Within HSE06, wolframite-type nickel(II) molybdate (P2/c) (+2% biaxial strain in the (010) plane) (remark: not the ground state) is found to have a cell length a of 4.696 angstrom, a lattice constant b of 5.585 angstrom, a c of 4.946 angstrom, a ρ_calc of 5.598 g cm⁻³, a mean nearest-neighbor separation of 1.856 angstrom and a min. Ni–1NN distance of 2.057 angstrom. Within PBEsol, Cs3RbI4 (Cmmm) is found to have an E_f of -1.69 eV per atom. CaPdCu4 (F-43m) was studied in PET-OMAD-S (machine-learned potential), where its arithmetic mean of the Voigt and Reuss shear moduli equals 44.63 GPa, its E_Hill equals 118.0 GPa, its elastic stiffness coefficient c11 equals 161.0 GPa, its elastic stiffness coefficient c12 equals 85.09 GPa, its elastic stiffness coefficient c44 equals 49.74 GPa and its isotropic Poisson ratio (VRH) equals 0.322. Na2CdO2 (I4/mmm) was studied in PBEsol, where its K0 equals 47 GPa. When NbGe2 (hexagonal, P6222) is measured, the formation enthalpy is -87.1 kJ/mol (298 K, derived from disproportionation temperature and thermodynamic data). Within RPA@r2SCAN, niobium digermanide (I4/mmm) is found to have an E_f of -0.28 eV per atom. Within LDA, Rb2Cd2F4BrCl (I4mm) (at 2 GPa) is found to have a volume of 20.0 Å^3/atom. Within PBEsol, LaYCN2O2 (P3m1) (at 20 GPa) is found to have a lowest Γ-point phonon frequency excluding acoustic modes (imaginary reported as negative) of 95.93 1/cm. Within PBEsol, K2PdO3 (C2/m) is found to have a computed bandgap energy of 0.57 eV. Ta3Tl (P4/mmm) (at 1.5 GPa) was studied in PET-OMat-S (machine-learned potential), where its volume equals 19.1 Å^3/atom. Within MACE-MPA-0 (machine-learned potential), LaYZnGa (Imm2) is found to have a highest zone-center phonon frequency of the computed cell of 122.8 1/cm. Experiment gives InCuTe2 (chalcopyrite, I-42d) a density of 6.1 g/cm³. CuAu-ordered InCuTe2 (P-4m2) was studied in r²SCAN, where its ρ_calc equals 5.929 g cm⁻³, its mean nearest-neighbor separation equals 2.648 angstrom, its cell length a equals 4.415 angstrom, its c equals 6.230 angstrom and its average distance from the In site to its 10 nearest neighbors equals 3.775 angstrom. BiGaO3 (Cm) was studied in PBEsol, where its volume equals 12.9 Å^3/atom. Within HSE06, LaAuMn2 (R3m) (remark: not the ground state) is found to have a computed bandgap energy of 0.00 eV. K2GaH5 (P4/mmm) was studied in N12, where its me* equals 0.42 m₀. Within r²SCAN, Y2Co2In (Immm) (on the lattice of Y2Ir2In) is found to have an electronic DOS in a window of about ±0.2 eV centered on the Fermi energy of 0.670 states/eV per atom, a spin polarization around the Fermi energy of -40.70 % and a largest on-site spin moment of 1.685 μ_B. Hf2S3Se (Pm) was studied in HSE06+D3, where its computed minimum vertical band gap equals 1.735 eV. Within r2SCAN+D3(BJ), Sr2Ca4Te3Se3 (C2/m) (remark: doubtful: it includes the strain energy of another functional's geometry) is found to have an energy of mixing ΔE_mix (reference states: SrCa2Te3 and SrCa2Se3, both in space group Immm) of 25.68 meV/atom. Within HSE12, Co6Zn3Si2Ge (Cmmm) (+2% biaxial strain in the (001) plane) is found to have a volume of 11.1 Å^3/atom. GaBP2 (R3m) was studied in LDA (remark: doubtful: the gap is so narrow that the bands may be inverted), where its directional harmonic mean hole mass ⟨1/mh*⟩⁻¹ equals 0.259 m₀. Within r2SCAN+SOC, MgCu4Al (F-43m) is found to have a volume of 13.3 Å^3/atom. Within M06-SX, Sr2MgCrO6 (I4/m) is found to have a computed bandgap energy of 1.73 eV. cubic Cs2NaAlF6 was studied in HSE06 (remark: without LO-TO splitting), where its top zone-centre optical mode equals 524 1/cm. Mn6N (P-31m) was studied in PBEsol, where its lowest Γ-point phonon frequency excluding acoustic modes (imaginary reported as negative) equals 189.2 1/cm. Cs2CaTe2 (Ibam) was studied in OFR2, where its volume equals 48.2 Å^3/atom. In the lab, unstrained ZnSe (zincblende, F-43m) shows a density of 5.27 g/cm³. sphalerite zinc(II) selenide (+4.5% uniaxial strain along [110]) was studied in r²SCAN, where its ρ_calc equals 5.186 g cm⁻³, its mean nearest-neighbor separation equals 2.454 angstrom, its min. Zn–1NN distance equals 2.454 angstrom, its longest Zn bond length in the first coordination shell equals 2.484 angstrom and its ⟨ε⊥⟩ equals -1.338 %. Within r²SCAN, AlB3N4 (P-4m2) (+2.4% biaxial strain in the (001) plane) is found to have an out-of-plane strain normal to (001) of -1.256 %. Cu6ZnGe (P-6m2) was studied in LDA, where its volume equals 11.6 Å^3/atom. RbKAgRhH6 (P3m1) was studied in r2SCAN+D3(BJ)-ATM+SOC, where its E_f equals -0.30 eV per atom. Within r²SCAN, molybdenum sesquioxide (R-3c) is found to have an electronic DOS in a window of about ±0.2 eV centered on the Fermi energy of 0.139 states/eV per atom. Y3CuPd2In3 (P-6) was studied in PET-MAD-S 1.6 (machine-learned potential), where its arithmetic mean of the Voigt and Reuss shear moduli equals 33.45 GPa, its E_Hill equals 87.91 GPa, its highest zone-center phonon frequency of the computed cell equals 167.2 1/cm, its energy of mixing ΔE_mix (reference states: YCuIn and YPdIn, both in space group P-62m) equals 5.732 meV/atom, its isotropic Poisson ratio (VRH) equals 0.314 and its polycrystalline longitudinal elastic wave velocity vl equals 4.034 km/s. In2Ga3P4As (R3m) was studied in r²SCAN, where its computed minimum vertical band gap equals 0.670 eV. Hf4IrAu (P4/mmm) (+3% uniaxial strain along [001]) was studied in HSE06, where its computed bandgap energy equals 0.00 eV.